compound & space group & case & theory & remark & result \\
\hline
NbO$_6$RuSr$_2$ & C2/m, monoclinic & (001) plane strained biaxially by -1.6% & PBEsol & - & lattice constant a 9.526 Å; lattice constant b 5.490 Å; lattice constant c 5.659 Å; density 6.347 g/cm³; mean distance to the nearest neighbour 2.091 Å; shortest distance from Sr to its first shell of neighbours 2.570 Å \\
OSTa & Pmn2$_1$, orthorhombic & - & PBE & - & volume 15.8 Å³/atom \\
Ga$_4$NbSc & F222, orthorhombic & - & PET-OMAD-S (machine-learned potential) & - & volume 16.9 Å³/atom \\
In4AsSb3 & R3m & - & PBEsol & - & density 5.650 g/cm³; mean distance to the nearest neighbour 2.751 Å; lattice constant a 4.541 Å; lattice constant c 88.83 Å; mean distance from the In site to its 4 nearest neighbours 2.781 Å \\
ordered Rb$_{0.5}$K$_{0.5}$Br$_{0.5}$I$_{0.5}$ & P4/mmm, tetragonal & (001) plane strained biaxially by +2.4% & PBE & - & lattice constant a 5.131 Å; lattice constant c 7.156 Å; density 2.920 g/cm³; mean distance to the nearest neighbour 3.578 Å; shortest distance from Br to its first shell of neighbours 3.578 Å; longest distance from Br to its first shell of neighbours 3.629 Å \\
CuPdSn$_2$ & P3m1, trigonal & - & MACE-MPA-0 (machine-learned potential) & - & lowest optical phonon at the zone centre (negative if imaginary) 39.85 cm⁻¹ \\
PtNi3Si4 & Cmc21 & +1.6% uniaxial strain along [010] & PBE & - & longest distance from Ni to its first shell of neighbours 2.826 Å; mean transverse strain -0.490 % \\
wurtzite beryllium selenide & - & - & PBEsol+D3 & - & transverse speed of sound in a polycrystal 3.476 km/s; elastic Debye temperature 449.0 K \\
ordered Sc$_{0.8}$In$_{0.2}$N & Immm, orthorhombic & (001) plane strained biaxially by -1.5% & MACE-MPA-0+D3(BJ) (machine-learned potential) & - & volume 11.2 Å³/atom \\
AlGa$_2$N$_6$Sc$_3$ & P3m1, trigonal & (0001) plane strained biaxially by +3% & rSCAN & - & calculated smallest direct gap 2.510 eV \\
ordered W$_{0.25}$Mo$_{0.75}$Te$_2$ & P$\bar{6}$m2, hexagonal & - & rev-vdW-DF2 & - & volume 25.4 Å³/atom \\
rhombohedral graphite (carbon) & - & starting from R$\bar{3}$m structure 2 & AIREBO (force field) & doubtful: it includes the strain energy of another functional's geometry & energy relative to the P63/mmc structure -0.04 meV/atom \\